Simulation summary

compound & space group & case & theory & principal ¹³C hyperfine value (smallest in size) [MHz] & principal ¹³C hyperfine value (middle in size) [MHz] & principal ¹³C hyperfine value (largest in size) [MHz] & core-polarization part of the isotropic ¹³C hyperfine coupling [MHz] \\
\hline
4H-silicon carbide & P63mc, No. 186 & defect pair of H in an interstitial position and a Mg dopant on a Si site, 4H polytype, charge +1, spin 1, on the quasi-cubic site of Si, about Cs symmetry, nucleus: C with 3 Si at 1.85 to 1.86 Å and 1 Mg at 2.16 Å, 3.39 Å from the atom with the most spin & HSE06 hybrid DFT & 2.24 & 3.52 & 54.2 & -20.2 \\
carbon & Fd-3m, No. 227 & C interstitial, charge -1, spin 1/2, about C2v symmetry, nucleus: C with 4 C at 1.52 to 1.55 Å, 2.45 Å from the atom with the most spin, mean of 2 alike & HSE06 hybrid DFT & 14.5 & 14.5 & 18.2 & 0.29 \\